tetragonal CuAl2(110) on top of cubic GaSb(110) was studied in r²SCAN+rVV10 with HSE06 band edges (remark: this method failed a lab check: a barrier's change between two metals on one substrate), where its n-type Schottky barrier equals 0.36 eV and its p-type Schottky barrier equals 0.26 eV.

Within r²SCAN with HSE06 band edges, Hf2Ga3 on AlN(000-1) (remark: this method failed its lab check) is found to have an n-type Schottky barrier of 2.92 eV and a p-type Schottky barrier of 2.69 eV.

Within r²SCAN+rVV10 with HSE06 band edges, the wurtzite-type GaN(10−10)–Y(0001) interface is found to have an n-type Schottky barrier of 0.55 eV.

Within r²SCAN with HSE06 band edges, a Ca5Sb3/GaN(0001) stack (remark: this method failed its lab check) is found to have an n-type Schottky barrier of -0.05 eV and a p-type Schottky barrier of 3.20 eV.

Within r²SCAN with HSE06 band edges, NiB on AlN(0001) (remark: this method failed its lab check) is found to have an n-type Schottky barrier of 3.15 eV and a p-type Schottky barrier of 2.46 eV.

Cu(001) on HfO2(110) (polar orthorhombic hafnia structure) was studied in r²SCAN+rVV10 with HSE06 band edges, where its n-type Schottky barrier equals 2.69 eV.

a RuO2/3C-SiC(001) stack was studied in r²SCAN with HSE06 band edges (remark: this method failed its lab check), where its n-type Schottky barrier equals 0.16 eV and its p-type Schottky barrier equals 2.07 eV.

a Fe3Si/AlGaN2(000-1) stack was studied in r²SCAN with HSE06 band edges (remark: this method failed its lab check), where its n-type Schottky barrier equals 1.67 eV and its p-type Schottky barrier equals 2.51 eV.

Within r²SCAN+rVV10 with HSE06 band edges, Fm-3m DyH2(111) on C2/c SrSiO3(10-1) (remark: this method failed a lab check: a barrier's change between two metals on one substrate; 4f levels left out) is found to have an n-type Schottky barrier of 0.93 eV and a p-type Schottky barrier of 5.52 eV.

Within r²SCAN with hybrid band edges, La0.7Si0.3O1.65 deposited on 1L-MoS2 (remark: a learned potential made the glass; this method failed its lab check) is found to have a conduction band discontinuity (La0.7Si0.3O1.65 minus MoS2) of 3.73 eV and a valence band discontinuity (barrier for holes from MoS2 into La0.7Si0.3O1.65) of 0.213 eV.

Fd-3m YNi2(100) on F-43m GaP(100) was studied in r²SCAN+rVV10 with HSE06 band edges (remark: this method failed a lab check: a barrier's change between two metals on one substrate), where its n-type Schottky barrier equals 1.23 eV and its p-type Schottky barrier equals 0.98 eV.

Within r²SCAN+rVV10 with HSE06 band edges, tetragonal CuAl2(101) on top of tetragonal CuGaS2(101) (remark: this method failed a lab check: a barrier's change between two metals on one substrate) is found to have an n-type Schottky barrier of 0.76 eV and a p-type Schottky barrier of 1.42 eV.

a TiCr2/Ge(111) stack was studied in r²SCAN with HSE06 band edges (remark: this method failed its lab check), where its n-type Schottky barrier equals 0.45 eV and its p-type Schottky barrier equals 0.20 eV.

amorphous Si0.9Al0.1N1.3 on 4H-SiC was studied in r²SCAN with hybrid band edges (remark: a learned potential made the glass; this method failed a lab check: barrier for electrons), where its conduction band discontinuity (Si0.9Al0.1N1.3 minus 4H-SiC) equals 1.05 eV.

Within r²SCAN with HSE06 band edges, a TaCr2/SiGe(110) stack (remark: this method failed its lab check) is found to have an n-type Schottky barrier of 0.80 eV and a p-type Schottky barrier of 0.23 eV.

a CrSi/Si(111) stack, with interfacial Mg was studied in r²SCAN with HSE06 band edges (remark: this method failed its lab check), where its n-type Schottky barrier equals 0.45 eV and its p-type Schottky barrier equals 0.67 eV.

1L-WSi2N4 on a Mo(111) electrode was studied in r²SCAN+rVV10 with HSE06 band edges (remark: this method failed a lab check: a barrier's change between two contacts, against spectra), where its n-type Schottky barrier equals 0.24 eV and its p-type Schottky barrier equals 2.454 eV.

a FePt/c-BN(110) stack was studied in r²SCAN with HSE06 band edges (remark: this method failed its lab check), where its n-type Schottky barrier equals 3.00 eV and its p-type Schottky barrier equals 2.79 eV.

Within r²SCAN with HSE06 band edges, a NbCrN/BeTe(001) stack (remark: this method failed its lab check) is found to have an n-type Schottky barrier of 1.91 eV and a p-type Schottky barrier of 0.50 eV.

1L-InSe on a TaSe2 electrode was studied in r²SCAN+rVV10 with HSE06 band edges (remark: this method failed a lab check: a barrier's change between two contacts, against spectra), where its n-type Schottky barrier equals 1.399 eV and its p-type Schottky barrier equals 1.013 eV.

a Ti5Ge3/InGaP2(001) stack was studied in r²SCAN with HSE06 band edges (remark: this method failed a lab check: a barrier's change between two contacts on one III–V crystal; this method failed a lab check: a barrier's change between two nitrides or other such compounds on Si or Ge), where its n-type Schottky barrier equals 0.79 eV and its p-type Schottky barrier equals 0.94 eV.

Within r²SCAN+rVV10 with HSE06 band edges, P63/mmc Ti2AlC(0001) on R-3c NaNO3(11-20) (remark: this method failed a lab check: a barrier's change between two metals on one substrate) is found to have an n-type Schottky barrier of 1.37 eV and a p-type Schottky barrier of 3.76 eV.

a ZrZn/CdS(0001) stack was studied in r²SCAN with HSE06 band edges (remark: this method failed its lab check), where its n-type Schottky barrier equals -0.21 eV and its p-type Schottky barrier equals 2.38 eV.

Within r²SCAN+rVV10 with HSE06 band edges, cubic ScPt(111) on top of InSe(0001) [P63/mmc] (remark: this method failed a lab check: a barrier's change between two metals on one substrate) is found to have an n-type Schottky barrier of 0.57 eV and a p-type Schottky barrier of 0.56 eV.